Computed values

Task: estimate the r2SCAN meta-GGA result for Mg3NiIn [Pmma, orthorhombic].
Answer: R at λ = 450 nm 72 %, R at λ = 550 nm 70 %, R at λ = 633 nm 68 % and R at λ = 650 nm 69 %

Q: What does r2SCAN meta-GGA give for Ti4Nb4Rh [I4/mmm]?
A: The R at λ = 450 nm is 55 %, the R at λ = 550 nm is 59 %, the R at λ = 633 nm is 64 % and the R at λ = 650 nm is 64 %.

Q: What does r2SCAN meta-GGA give for Y2RuAuAl4 [Amm2, orthorhombic]?
A: The R at λ = 450 nm is 49 %, the R at λ = 550 nm is 52 %, the R at λ = 633 nm is 55 % and the R at λ = 650 nm is 56 %.

Task: estimate the r2SCAN meta-GGA result for La4RuAg2 [C2/m, monoclinic].
Answer: R at λ = 450 nm 52 %, R at λ = 550 nm 52 %, R at λ = 633 nm 54 % and R at λ = 650 nm 55 %

Q: What does r2SCAN meta-GGA give for dhcp palladium [P6_3/mmc, hexagonal]?
A: The R at λ = 450 nm is 65 %, the R at λ = 550 nm is 70 %, the R at λ = 633 nm is 70 % and the R at λ = 650 nm is 71 %.

Q: What does r2SCAN meta-GGA give for Y2NiSe [Cmcm, orthorhombic]?
A: The R at λ = 450 nm is 36 %, the R at λ = 550 nm is 41 %, the R at λ = 633 nm is 47 % and the R at λ = 650 nm is 49 %.

Task: estimate the r2SCAN meta-GGA result for SrPdAs [I4_1md, tetragonal].
Answer: R at λ = 450 nm 33 %, R at λ = 550 nm 42 %, R at λ = 633 nm 42 % and R at λ = 650 nm 41 %

Q: What does r2SCAN meta-GGA give for LuPdZn [P-62m]?
A: The R at λ = 450 nm is 49 %, the R at λ = 550 nm is 57 %, the R at λ = 633 nm is 66 % and the R at λ = 650 nm is 66 %.

Task: estimate the r2SCAN meta-GGA result for Y2Pt4CuSb3 [P-4m2, tetragonal].
Answer: R at λ = 450 nm 42 %, R at λ = 550 nm 44 %, R at λ = 633 nm 43 % and R at λ = 650 nm 44 %

Task: estimate the r2SCAN meta-GGA result for Tm3Cu4Ge4 [Immm, orthorhombic].
Answer: R at λ = 450 nm 47 %, R at λ = 550 nm 45 %, R at λ = 633 nm 48 % and R at λ = 650 nm 50 %

Q: What does r2SCAN meta-GGA give for Y2AgAl [Fm-3m, cubic]?
A: The R at λ = 450 nm is 46 %, the R at λ = 550 nm is 46 %, the R at λ = 633 nm is 51 % and the R at λ = 650 nm is 52 %.

Task: estimate the r2SCAN meta-GGA result for AgZn2 [Cmcm].
Answer: R at λ = 450 nm 67 %, R at λ = 550 nm 60 %, R at λ = 633 nm 61 % and R at λ = 650 nm 67 %